Computed values

Task: estimate the r²SCAN result for TiMo6Se8 [R-3].
Answer: net magnetization 0.00 μB/atom

Q: What does r2SCAN+U give for Cu2SiO4 [P4_2/mcm, tetragonal]?
A: The net magnetization is 0.00 μB/atom.

Q: What does r²SCAN give for Ti5Co2GaC5 [P4/mmm, tetragonal]?
A: The net magnetization is 0.00 μB/atom.

Task: estimate the r2SCAN+rVV10 result for ordered Hg0.5Zn0.5S [I-42d, tetragonal].
Answer: net magnetization 0.00 μB/atom

Q: What does r²SCAN give for WMo2N6 [R-3m]?
A: The net magnetization is 0.00 μB/atom.

Q: What does r²SCAN give for Ruddlesden-Popper Ba2RuO4 (remark: the magnetic order is undecided)?
A: The net magnetization is 0.29 μB/atom.

Q: What does r²SCAN give for TiRu2O6 [P-42_1m, tetragonal]?
A: The net magnetization is 0.00 μB/atom.

Q: What does r²SCAN give for CuIrO2 [Pmmm]?
A: The net magnetization is 0.00 μB/atom.